r²SCAN+rVV10 run on cristobalite-like GeSe2 in I-42d, no. 122, Bi_Se finished: nearest-neighbour Bi–Ge distance, charge state +1 = 2.78 angstrom, Δr(Bi) from the lattice site, q = +1 = 1.02 angstrom, nearest-neighbour Bi–Ge distance, charge state 0 = 2.71 angstrom, Δr(Bi) from the lattice site, q = 0 = 0.61 angstrom, nearest-neighbour Bi–Ge distance, charge state -1 = 2.67 angstrom, Δr(Bi) from the lattice site, q = -1 = 0.48 angstrom
rev-vdW-DF2 with HSE06 band edges run on YAG (Y3Al5O12) in Ia-3d, no. 230, Er_Al, 16a site, 6-fold coordinated by O, average neighbour distance 1.92 Å, with elemental reservoirs (remark: not converged with the cell's size; the guest's 4f shell is frozen; not checked against measurements) finished: formation energy for E_F in the middle of the band gap = 0.09 eV, most stable charge state with the Fermi level at midgap = 0.00 e
HISS run on corundum (Al2O3), H_i–Ga_Al complex, spin magnetic moments of 0 and 1 μB in charge states -1 and -2, respectively (remark: such barriers missed their lab check, and real ones can be far lower) finished: height of the crossing point above the initial-state minimum in the configuration coordinate diagram, electron capture at q = -1 = 0.15 eV
PBEsol on HSE06 geometries run on beta-Si3N4 in P63/m, Mg on Si's site next to P on Si's site, charge +1, spin 1, about C1 symmetry finished: summed spin population Σρ(Mg) = 0.00 electrons, summed spin population Σρ(N) = 2.00 electrons, summed spin population Σρ(P) = 0.00 electrons, summed spin population Σρ(Si) = 0.00 electrons
r²SCAN+rVV10 run on clean (110) surface of molybdenum, band of the wag of CH2 bonded to two Mo and N (mixed with the rock of CH3 bonded to N; one mode per cell) at the reacting site after the step NMe2* → MeN=CH2* + H* (earlier: NMe2 is adsorbed alone), cell area 1.1 nm² (remark: such values missed their lab check in r2SCAN+rVV10; the product may have lower forms) finished: harmonic vibrational wavenumber ν̃ = 1211 cm⁻¹
r²SCAN ΔSCF run on amorphous InGaZnO_x (In/Ga/Zn molar ratio 2/1/2), In atom (neighbours O at 2.10, 2.10, 2.15, 2.27, 2.34 and 2.34 Å; nearest metal Zn at 2.89 Å; 3.76 Å from the defect) at interstitial H (charge +1; as a hydroxyl; nearest metals Zn at 2.5 Å, Ga at 2.5 Å, Zn at 2.5 Å, In at 2.7 Å and In at 2.7 Å) (remark: not checked against measurements; a learned potential made the glass; includes a lasting rearrangement of the glass; without the cell's charged background, about 0.2 eV higher per unit of positive charge) finished: In 3d core-level binding energy shift relative to the In average in the defect-free film = -0.09 eV
r²SCAN ΔSCF run on amorphous indium-zinc oxide (2:1 In:Zn), In atom (with a share of the trapped electrons; neighbours O at 2.15, 2.25, 2.31 and 2.31 Å; nearest metal In at 2.77 Å; 2.65 Å from the defect) at interstitial H (charge -1; as a hydroxyl; nearest metals In at 2.5 Å, Zn at 2.5 Å, In at 2.6 Å, In at 2.7 Å and In at 3.0 Å) (remark: not checked against measurements; a learned potential made the glass; it may ionize in a larger cell; metals trap two of the electrons, and in HSE06 such forms are almost never as stable as charge +1; without the cell's charged background, about 0.2 eV higher per unit of positive charge) finished: In 3d core-level binding energy shift relative to the In average in the defect-free film = -0.08 eV
r²SCAN with HSE06 band edges run on cubic InAl3P4 in P-43m, no. 215, S_P, ordered alloy (remark: this method missed its lab check) finished: maximum stable charge state, q_max = 1 e, minimum stable charge state = 0.00 e
r²SCAN+rVV10 run on (010)-oriented freestanding β-Ga2O3 (C2/m) film 12 cation layers thick, indices based on a 12.2 × 3.0 × 5.8 Å unit cell, bare surfaces (remark: this method missed its lab check) finished: cation interlayer relaxation Δd_1,2 vs. bulk (counted from the surface inward, top and bottom averaged) = 14.4 %, cation interlayer relaxation Δd_2,3 vs. bulk (counted from the surface inward, top and bottom averaged) = -3.1 %, cation interlayer relaxation Δd_3,4 vs. bulk (counted from the surface inward, top and bottom averaged) = 1.9 %, cation interlayer relaxation Δd_4,5 vs. bulk (counted from the surface inward, top and bottom averaged) = -1.1 %, cation interlayer relaxation Δd_5,6 vs. bulk (counted from the surface inward, top and bottom averaged) = 0.6 %, cation interlayer relaxation Δd_6,7 vs. bulk (counted from the surface inward, top and bottom averaged) = -0.7 %
transition-state theory on RPBE//r²SCAN+rVV10 run on low-cristobalite SiO2(101) with 4.9 single silanol groups per square nanometre, reaction O-SiMe(OMe)2* + O3 → O-Si(OMe)2(OOOMe)* (oxidant's insertion; following O-H* + SiMe(OMe)3 → O-SiMe(OMe)2* + MeOH; the grafted Si is bonded to one O of the surface), 1.63 nm² surface cell (remark: not checked against measurements; a spin crossing wasn't calculated; one determinant describes ozone poorly; other bonds change too) finished: log₁₀ of the rate of crossing the barrier from the gas, per free site, in s⁻¹, at p = 1 Torr and T = 100 °C = -17.9, log₁₀ of the rate of crossing the barrier from the gas, per free site, in s⁻¹, at p = 1 Torr and T = 200 °C = -13.8, log₁₀ of the rate of crossing the barrier from the gas, per free site, in s⁻¹, at p = 1 Torr and T = 300 °C = -11.1, log₁₀ of the rate of crossing the barrier from the gas, per free site, in s⁻¹, at p = 1 Torr and T = 400 °C = -9.2
r²SCAN+rVV10 run on free-standing (001) slab of monoclinic (P21/c) ZrO2 with 6 cation layers, 2×1, no adsorbates, 2 Al_Zr + 1 V_O / 54 Å², dopants in the outermost cation layer (remark: not checked against measurements) finished: average effective coordination number (ECN) of aluminum atoms = 4.35, ⟨d_bond⟩ of Al = 1.837 angstrom, mean QTAIM charge of Al = 2.49 e, distance between the two closest Al atoms = 3.58 angstrom, minimum distance between Al and the oxygen vacancy = 2.31 angstrom, mean bond-vector change far from the dopant atoms = 0.01 angstrom
PBEsol run on diffusion of the pair of substitutional Cl and a vacancy on N sites along the (11-21) twin boundary in WC-type TaN (remark: not checked against measurements; not relaxed in its magnetic state) finished: lowest activation energy for migration along the boundary minus that in the bulk = 0.19 eV, migration barrier in the easiest direction minus the bulk's, plus the segregation energy = -3.83 eV
rev-vdW-DF2 run on SiH4 on Si-terminated C54 TiSi2(111) with preadsorbed CH3 (10.3 nm⁻²), surface cell area 1.36 nm² (remark: the surface itself rearranges; the layer has a lower arrangement that the search missed; may include a further rebuilding of the surface) finished: Si–H bond length in the adsorbate = 1.49 angstrom
PBEsol on r²SCAN+rVV10 geometries run on shorted metal-ferroelectric-metal structure of Pca2_1 ZrO2(111) with Ru(0001) as top and bottom electrodes, 6 cation planes thick, hcp Ru strained to fit the film, abrupt single-domain model, polarization counted from cubic fluorite, with 1/2 O added for each outermost cation at its top interface, at the top electrode (remark: the same calculation in r2SCAN+rVV10 missed its lab check; includes any change in the interface's bonding) finished: Φ_n(P away from electrode) − Φ_n(P toward electrode) = -0.10 eV
r²SCAN-D4/SMD//B3LYP-D4 with no outer waters run on reaction [Zr(OH)2(H2O)6]²⁺ + C10H16N2O8 ⇌ [Zr(C10H14N2O8)(H2O)2]²⁺ + 6 H2O in aqueous solution, ligand, in any protonation state: ethylenediaminetetraacetate (remark: not checked against measurements, and ωB97M-V/SMD's mean absolute error on binding constants is 9.3 log units) finished: log10(K_eq) at T = 25 °C = 17.4
HSE06 ΔSCF on r²SCAN+rVV10 geometries run on clean wurtzite ZnO(10-10), surface O atom (bonded to 3 Zn, and to B of the adsorbate; 0.1 Å above the adsorbate-free surface's top heavy atom) beside reacted BCl3 (split into BCl2 (on O and Zn) and Cl (on Zn)), coverage = 0.75/nm2 (remark: its lab check passed, but had no case like this; other products may be lower) finished: O 1s binding energy (referenced to the vacuum level of the adsorbate-free surface, calibrated to one measured line) = 537.50 eV, O 1s chemical shift referenced to the substrate's own O 1s line = 2.12 eV
r²SCAN+rVV10 run on single Pd adatom at a type-A step edge (square microfacet) of Zn(0001) (remark: the adatom is metastable, as it's lower once it enters or rearranges the surface) finished: distance to the closest Zn atom at the foot of the step = 2.49 angstrom, Bader charge at the step's foot = -0.48 e, magnitude of the Hirshfeld-partitioned spin moment at the step foot = 0.00 μB
HSE06 run on m-HfO2, La_Hf–C_O complex, charge +2, spin 1/2, on the O site with 3 Hf at a mean 2.08 Å, about C1 symmetry, nucleus: O with 1 C at 1.42 Å and 3 Hf at 2.21 to 2.34 Å, 1.42 Å from the atom with the most spin finished: smallest-magnitude principal value of the ¹⁷O hyperfine tensor = 1.36 MHz, oxygen-17 hyperfine interaction tensor eigenvalue with the middle absolute value = 3.06 MHz, ¹⁷O HFC principal value A_ii (greatest in magnitude) = -39.6 MHz, core correction A_1c to the ¹⁷O Fermi-contact hyperfine coupling = 9.81 MHz
HSE06-D3(BJ)//r²SCAN+rVV10 run on clean GaP(110) surface, etch step (*P)2(*PH)GaCl → the surface without it + GaCl(g) (GaCl leaving; once the site has reacted with 1 HCl), 1.25 nm² surface cell (remark: not checked against measurements; a spin crossing wasn't calculated; a structure isn't fully relaxed; it's only for a move to another site; its electronic state is in doubt; the saddle may be that of another motion) finished: activation energy = 3.40 eV, reverse activation energy from the adsorbed products = 1.29 eV
PBEsol run on single Au atom adsorbed on the Cu(100) surface at a biaxial tensile strain of 3% (remark: not checked against measurements) finished: hopping barrier along the easiest diffusion direction = 0.676 eV, exchange diffusion barrier with a surface atom = 0.673 eV
DLPNO-CCSD(T)/CBS//B3LYP-D4 plus ωB97M-V/SMD solvation with no outer waters run on binding of C2O4²⁻ to [Au(C2O4)(H2O)2]⁺ in water to give [Au(C2O4)2]⁻ and 2 H2O, ligand, in any protonation state: oxalate (remark: the same calculation in ωB97M-V/SMD missed its lab check; the method's mean absolute error on like measurements is 9.5 log units) finished: log10 K_assoc at T = 25 °C = 29.0
r2SCAN run on Si(110) surface capped with one H per outermost atom and then modified by adding HF at an areal density of 0.8 nm⁻², recoil ejection of H from the surface, H atom 1.14 Å below the topmost atom, with 1 H-Si bond to the surface, recoil along the outward surface normal, 1.25 nm² cell, 0 K (remark: this method missed its lab check on differences between elements' cohesive energies) finished: energy cost of removing a neutral hydrogen atom with all atomic positions fixed = 3.69 eV
optB88-vdW//rev-vdW-DF2 run on surface reaction CH3OH* → CH3O* + H* over ZrSi2(021), Si-terminated, axes c < a < b (remark: the same calculation in rev-vdW-DF2 missed its lab check) finished: E_a from the adsorbed reactant = 0.36 eV, apparent activation energy relative to the gas-phase reactant = -0.41 eV
r²SCAN on HSE06 geometries run on HfSiO4 in I41/amd, F on O's site next to a vacancy of Hf, charge 0, spin 1/2, about C1 symmetry, nucleus: O with 1 Si at 1.61 Å and 2 Hf at 2.13 to 2.27 Å, 2.73 Å from the atom with the most spin (remark: this charge is never the stable one; in a test radical the isotropic part was over 25% off the all-electron value) finished: isotropic ¹⁷O hyperfine constant A_iso = -3.08 MHz, electron–nuclear dipolar coupling constant T for ¹⁷O (A∥ = A_iso + 2T) = -6.25 MHz